RPBE//rev-vdW-DF2 predicts that the surface reaction Ir(cyclo[CCHCHCHCH])(CH₂CHCHCH₂)_ads → Ir(CH₂CHCHCH₂)_ads + cyclo[CCHCHCHCH]_ads on Ir(211) (remark: this method puts whole depositions too far uphill) has a reaction energy (each species adsorbed separately) of 0.37 eV.

rev-vdW-DF2 gives the reaction Ni(iPr-amd)2* → Ni(CH3CH(CH2)NC(CH3)NCH(CH3)CH3)(iPr-amd)* + H* on Al/Ni-terminated NiAl(110) (iPr-amd: N,N'-diisopropylacetamidinate) (remark: this method puts whole depositions too far uphill) a reaction energy (each species adsorbed separately) of -0.84 eV.

optB88-vdW//rev-vdW-DF2 predicts that the ring-opening step cyclo[C(CH₃)(O)CHCHCHCH]* -> CH₃C(O)CHCHCHCH* on the Rh(211) surface (remark: not checked against measurements) has a reaction energy (each species adsorbed separately) of -0.34 eV.

rev-vdW-DF2 predicts that the reaction COOH* → CO* + OH* on Si-terminated PtSi(011) (axes b < a < c) (remark: not checked against measurements) has a reaction energy (each species adsorbed separately) of -0.76 eV.

HSE06-D3(BJ)//r2SCAN+rVV10 gives the reaction O-H* + (O)2MoCl3* → (O)3MoCl2* + HCl (later ligand exchange; following O-H* + MoCl5 → O-MoCl4* + HCl and then O-H* + O-MoCl4* → (O)2MoCl3* + HCl; the grafted Mo is bonded to two O and one OH of the surface) on hydroxylated α-Al2O3(0001), with 15.3 bridging OH per nm² (1.37 nm² cell) (remark: not checked against measurements; the initial surface has a lower form) a reaction energy (to the separated products) of 0.81 eV and a reaction energy (to the adsorbed products, before desorption) of 0.31 eV.

optB88-vdW//r2SCAN+rVV10 predicts that the reaction O-H* + TiBr4 → O-TiBr3* + HBr on amorphous SiO2 with 4.1 OH per nm² (1.45 nm² cell) (remark: not checked against measurements; one patch of a glass that a learned potential made; the slab has a lower form) has a reaction energy (from the separated reactants to the adsorbed products) of -0.49 eV, a reaction energy (from the separated reactants to the separated products) of -0.16 eV and a desorption energy of the gaseous product of 0.33 eV.

optB88-vdW//rev-vdW-DF2 gives the reaction AlHI2* → AlHI* + I* on Al/Sc-terminated Al3Sc(111) (remark: this method puts whole depositions too far uphill) a reaction energy (each species adsorbed separately) of -0.19 eV.

optB88-vdW//rev-vdW-DF2 gives the reaction MoH2(cyclo[C(CH2CH2)CHCHCHCH])(EtCp)* → MoH2(EtCp)* + cyclo[C(CH2CH2)CHCHCHCH]* on Mo(110) (remark: this method puts whole depositions too far uphill) a reaction energy (each species adsorbed separately) of -0.48 eV.

rev-vdW-DF2//r2SCAN+rVV10 predicts that the reaction BH2* → BH* + H* (decomposition of an adsorbed fragment; the group's H moves to a surface Si atom that is three or more bonds from its site, and its B atom bonds to a surface Ge atom that is bonded to its site) at the two atoms of one dimer (Ge-BH2 and Ge-H) on otherwise clean silicon (001)-(2×1) surface (slab model with a 2.36 nm² lateral cell) (remark: not checked against measurements; a state with two lone dangling bonds may have a lower, spin-polarized form; the surface rearranged as it relaxed) has a reaction energy of 0.43 eV.

RPBE//rev-vdW-DF2 gives the reaction SiHN(CH3)2* → SiN(CH3)2* + H* on Si/Ti-terminated C54-TiSi2(131) (axes a < b < c) (remark: not checked against measurements) a reaction energy (each species adsorbed separately) of 0.01 eV.

RPBE//rev-vdW-DF2 predicts that protonation of adsorbed acac by H₂O* to form Hacac* and OH* on Ru(101̄5) (Hacac: acetylacetone (enol), acac: acetylacetonate) (remark: not checked against measurements) has a reaction energy (each species adsorbed separately) of -0.11 eV.

r2SCAN+rVV10//rev-vdW-DF2 gives CH₃CHCH₂* formation via H* + Ir(CH₂CHCH₂)* → CH₃CHCH₂* + Ir* on silicon-terminated IrSi(011) (axis convention b < a < c) (remark: this method puts whole depositions too far uphill) a reaction energy (each species adsorbed separately) of 1.09 eV.

rev-vdW-DF2//r2SCAN+rVV10 predicts that the etch step (*Ge)(*Si)(*SiH)SiH + F2(g) → (*Ge)(*SiH)SiHF + *SiF (F2 breaking the Si-Si back bond; Ge in place of one of the site's Si neighbours) on H-terminated Si(100)-(2×1), one H per dimer atom (periodic surface cell, 1.18 nm² in area) (remark: not checked against measurements) has a reaction energy (from the separated reactants to the product) of -6.63 eV.

rev-vdW-DF2//r2SCAN+rVV10 gives the reaction [C6H3N3]H* + RuO4 → [C6H3N3]ORuO2(OH)* at a full inhibitor layer of benzotriazole (bound by benzotriazole → C6H4N3* + ½ H2; 4.7 per nm²) on clean copper (111) surface (1.48 nm² of surface per supercell) (remark: not checked against measurements) a reaction energy (from the separated reactants to the adsorbed products) of -1.48 eV.

RPBE//rev-vdW-DF2 gives the elementary step CCHCHCO* + * → CHCHC* + CO* on Ni(111) (remark: not checked against measurements) a reaction energy (each species adsorbed separately) of -0.63 eV.

optB88-vdW//rev-vdW-DF2 predicts that the reaction acac* → CH3C(O)CHC(CH2)O* + H* on Ni/Si-terminated NiSi(010) (axes b < a < c) (acac: acetylacetonate) (remark: not checked against measurements) has a reaction energy (each species adsorbed separately) of 0.02 eV.

r2SCAN+rVV10 gives the reaction Si-O + HF → Si-F + H-O of one molecule with one Si-O bond in fluorinated silica glass (SiOF) at 7 at.% F (simulated as Si₃₆F₈O₆₈) (one bond chosen for product stability, 1.63 Å long, coordination 4 O at the attacked Si and 2 Si at the leaving O, angle at that O 123°) (remark: this method missed its lab check on reaction energies; the glass is a bond-switching model) a reaction energy (from the free gas and the empty glass, negative if favourable) of -0.70 eV.

r2SCAN+rVV10//rev-vdW-DF2 predicts that the reaction CH2C* → CH2* + C* on N-terminated ε-TaN(10-11) (remark: not checked against measurements) has a reaction energy (each species adsorbed separately) of 0.33 eV.

r2SCAN+rVV10//rev-vdW-DF2 predicts that the reaction HCHO* → HCO* + H* on Al/Rh-terminated RhAl(110) (remark: not checked against measurements) has a reaction energy (each species adsorbed separately) of -0.28 eV.

r2SCAN+rVV10 gives the reaction Ta-O + H2O → Ta-OH + H-O of one molecule with one Ta-O bond in amorphous Ta2O5 (mean over 3 typical bonds) (remark: this method missed its lab check on reaction energies; a learned potential made the glass; the search is unsure in glasses with a metal; at some sites the attacked bond doesn't fully break) a reaction energy (from the free gas and the empty glass, negative if favourable) of 0.07 eV.

r2SCAN+rVV10 gives the reaction Ta(NMe2)5 → Ta(NMe2)4* + NMe2* (Ta(NMe2)5 = pentakis(dimethylamido)tantalum) at a full inhibitor layer of (dimethylamino)trimethylsilane (bound by SiMe3(NMe2) → SiC5H14N* + ½ H2; 2.0 per nm²), less one molecule per cell, on bare W(110) (1.48 nm² cell) (remark: not checked against measurements; a product has no bond to the surface, and might desorb) a reaction energy (from the separated reactants to the adsorbed products) of -1.06 eV.

rev-vdW-DF2//r2SCAN+rVV10 gives the ligand transfer O* + NbF5 → O-NbF4* + F*, which hands F to a top Cu atom (originally bonded to 1 O) on bare Cu2O(111) (1.24 nm² cell) (remark: not checked against measurements; other bonds change too) a reaction energy (from the separated reactants to the product, at the best site found) of -1.46 eV.

rev-vdW-DF2 gives cyclo[C(CH₂CH₃)(SiI₃)CHCHCHCH]* → cyclo[C(CH₂CH₃)(SiI₂)CHCHCHCH]* + I* on Ni-terminated δ-Ni₂Si(100) (axes b < a < c) (remark: not checked against measurements) a reaction energy (each species adsorbed separately) of -2.64 eV.

RPBE//r2SCAN+rVV10 gives the reaction AlMe2(OiPr) → C5H12AlO* + H* (by C-H scission, on the surface's metal atoms; AlMe2(OiPr) = isopropoxodimethylaluminium) on clean (100) surface of TiN (1.16 nm² of surface per supercell) (remark: not checked against measurements) a reaction energy (from the separated reactants to the adsorbed products) of 0.52 eV.

r2SCAN+rVV10 gives the reaction B-C + H2O → B-OH + H-C of one molecule with one B-C bond in amorphous Si₂₈B₂₄N₅₄C₈H₁₀ cell representing SiBCN with 8 at.% H (lowest located in a site search for this bond type) (remark: this method missed its lab check on reaction energies; the glass is a bond-switching model; this glass's gap and easiest reactions may be those of defects) a reaction energy (from the free gas and the empty glass, negative if favourable) of -2.55 eV.

rev-vdW-DF2 gives SiH₃SiH₂SiH₂(ads) → SiH₃SiH₂(ads) + SiH₂(ads) on TaSi₂(101̄2) with Si termination (remark: not checked against measurements) a reaction energy (each species adsorbed separately) of -0.62 eV.

rev-vdW-DF2//r2SCAN+rVV10 predicts that the reaction O-H* + Ru(tmm)(CO)3 → O-Ru(CO)3(tmm·H)* (Ru(tmm)(CO)3 = tricarbonyl(trimethylenemethane)ruthenium) on amorphous HfO2 with 6.7 OH per nm² (1.19 nm² cell) (remark: not checked against measurements; one patch of a glass that a learned potential made) has a reaction energy (from the separated reactants to the adsorbed products) of -0.38 eV.

RPBE//rev-vdW-DF2 predicts that the reaction RuH(PF₃)₄* → RuH(PF₃)₃* + PF₃* on Ru/Si-terminated CsCl-type RuSi(110) (remark: this method puts whole depositions too far uphill) has a reaction energy (each species adsorbed separately) of -2.27 eV.

optB88-vdW//rev-vdW-DF2 gives the surface reaction CoH* + H* = Co* + H₂* on the Co/Si-terminated (100) facet of CoSi (remark: this method puts whole depositions too far uphill) a reaction energy (each species adsorbed separately) of 0.22 eV.

rev-vdW-DF2 gives the dissociation step AlH₂(N(CH₃)₃)(ad) → AlH₂(ad) + N(CH₃)₃(ad) on the Al-terminated Al₃Ta(110) slab (remark: this method puts whole depositions too far uphill) a reaction energy (each species adsorbed separately) of 0.12 eV.

RPBE//rev-vdW-DF2 gives Al(CH₃)₂F(a) → Al(CH₃)₂(a) + F(a) on the Al-terminated (100) face of RuAl (remark: this method puts whole depositions too far uphill) a reaction energy (each species adsorbed separately) of 0.64 eV.